Calculated properties

With r2SCAN meta-GGA, we obtain for a Zn atom (bonded to 4 O; 3.05 Å from the defect) at an O vacancy (charge +2; the missing O was bonded to 3 Ga; nearest metals Ga at 1.9 Å, Ga at 1.9 Å, Ga at 2.4 Å, Zn at 2.7 Å and Zn at 3.1 Å) in amorphous In-Ga-Zn oxide (In:Ga:Zn = 1:3:2) (remark: not checked against measurements; a learned potential made the glass; without the cell's charged background, about 0.2 eV higher per unit of positive charge; with the core hole its sign may differ) an initial-state Zn 1s binding-energy shift (relative to its element's mean in the defect-free film) of 0.12 eV and an initial-state Zn 1s binding-energy shift (relative to the same atom without the defect) of 0.81 eV.

With r2SCAN meta-GGA, we obtain for a Zn atom (with a share of the trapped electrons; neighbours O at 2.02, 2.04 and 2.08 Å; nearest metal In at 2.63 Å; 2.39 Å from the defect) at interstitial H (charge -1; as a hydroxyl; nearest metals Ga at 2.2 Å, Zn at 2.4 Å, Ga at 2.4 Å, In at 2.9 Å and Ga at 3.0 Å) in a-InGaZnO4 (remark: not checked against measurements; a learned potential made the glass; metals trap two of the electrons, and in HSE06 such forms are almost never as stable as charge +1; includes a lasting rearrangement of the glass; without the cell's charged background, about 0.2 eV higher per unit of positive charge; with the core hole its sign may differ) an initial-state Zn 1s binding-energy shift (relative to its element's mean in the defect-free film) of 0.94 eV and an initial-state Zn 1s binding-energy shift (relative to the same atom without the defect) of 0.90 eV.

Calculations on a Zn atom (bonded to 4 O; 3.94 Å from the defect) at interstitial H (charge +1; as a hydroxyl; nearest metals Ga at 2.4 Å, In at 2.6 Å, In at 2.6 Å, Zn at 2.7 Å and Zn at 2.9 Å) in amorphous indium gallium zinc oxide with an atomic ratio of In:Ga:Zn = 1:3:6 with r2SCAN meta-GGA (remark: not checked against measurements; a learned potential made the glass; without the cell's charged background, about 0.2 eV higher per unit of positive charge; with the core hole its sign may differ) yield an initial-state Zn 1s binding-energy shift (relative to its element's mean in the defect-free film) of -0.60 eV and an initial-state Zn 1s binding-energy shift (relative to the same atom without the defect) of 0.13 eV.

With r2SCAN meta-GGA, we obtain for a Zn atom (bonded to 4 O; 3.72 Å from the defect) at an O vacancy holding two H (charge +2; as one H on metal and a hydroxyl; the missing O was bonded to 4 Zn; nearest metals Zn at 2.1 Å, Zn at 2.2 Å, Zn at 2.3 Å, Zn at 2.8 Å and Zn at 3.7 Å) in amorphous gallium-zinc oxide (1:5 Ga:Zn) (remark: not checked against measurements; a learned potential made the glass; without the cell's charged background, about 0.2 eV higher per unit of positive charge; with the core hole its sign may differ) an initial-state Zn 1s binding-energy shift (relative to its element's mean in the defect-free film) of -0.01 eV and an initial-state Zn 1s binding-energy shift (relative to the same atom without the defect) of 0.03 eV.

Calculations on a Zn atom (bonded to 4 O; 3.12 Å from the defect) at an O vacancy holding two H (charge 0; as two H on metals; the missing O was bonded to 2 Ga and 1 Zn; nearest metals Ga at 1.8 Å, Zn at 1.9 Å, Ga at 2.2 Å, Zn at 3.2 Å and Ga at 3.2 Å) in amorphous Ga-Zn oxide (Ga:Zn = 1:1) with r2SCAN meta-GGA (remark: not checked against measurements; a learned potential made the glass; with the core hole its sign may differ) yield an initial-state Zn 1s binding-energy shift (relative to its element's mean in the defect-free film) of 0.12 eV and an initial-state Zn 1s binding-energy shift (relative to the same atom without the defect) of -0.01 eV.

Calculations on a Zn atom (neighbours O at 1.89 and 1.97 Å; H at 1.59 Å; nearest metal Ga at 3.01 Å; 1.59 Å from the defect) at interstitial H (charge -1; as H on metal; nearest metals Zn at 1.6 Å, In at 2.3 Å, In at 2.6 Å, Ga at 3.4 Å and In at 3.6 Å) in amorphous indium gallium zinc oxide with an atomic ratio of In:Ga:Zn = 2:2:1 with r2SCAN meta-GGA (remark: not checked against measurements; a learned potential made the glass; usually not the lowest form at this charge; without the cell's charged background, about 0.2 eV higher per unit of positive charge; with the core hole its sign may differ) yield an initial-state Zn 1s binding-energy shift (relative to its element's mean in the defect-free film) of 1.19 eV and an initial-state Zn 1s binding-energy shift (relative to the same atom without the defect) of 0.70 eV.

Calculations on a Zn atom (bonded to 3 O; to 4 O without the defect; 3.14 Å from the defect) at interstitial H (charge -1; as a hydroxyl; nearest metals In at 2.7 Å, In at 2.8 Å, In at 2.9 Å, In at 3.0 Å and Zn at 3.1 Å) in amorphous indium gallium zinc oxide with an atomic ratio of In:Ga:Zn = 3:1:1 with r2SCAN meta-GGA (remark: not checked against measurements; a learned potential made the glass; metals trap two of the electrons, and in HSE06 such forms are almost never as stable as charge +1; includes a lasting rearrangement of the glass; without the cell's charged background, about 0.2 eV higher per unit of positive charge; with the core hole its sign may differ) yield an initial-state Zn 1s binding-energy shift (relative to its element's mean in the defect-free film) of 0.87 eV and an initial-state Zn 1s binding-energy shift (relative to the same atom without the defect) of 0.85 eV.

With r2SCAN meta-GGA, we obtain for a Zn atom (bonded to 3 O; to 4 O without the defect; 3.06 Å from the defect) at an O vacancy holding one H (charge -1; as H on metal; the missing O was bonded to 1 In and 3 Zn; nearest metals Zn at 1.8 Å, Zn at 2.2 Å, In at 2.3 Å, Zn at 2.5 Å and Zn at 3.1 Å) in amorphous In-Zn oxide (In:Zn = 1:5) (remark: not checked against measurements; a learned potential made the glass; it may ionize in a larger cell; metals trap two of the electrons, and in HSE06 such forms are almost never as stable as charge +1; without the cell's charged background, about 0.2 eV higher per unit of positive charge; with the core hole its sign may differ) an initial-state Zn 1s binding-energy shift (relative to its element's mean in the defect-free film) of 0.78 eV and an initial-state Zn 1s binding-energy shift (relative to the same atom without the defect) of 0.63 eV.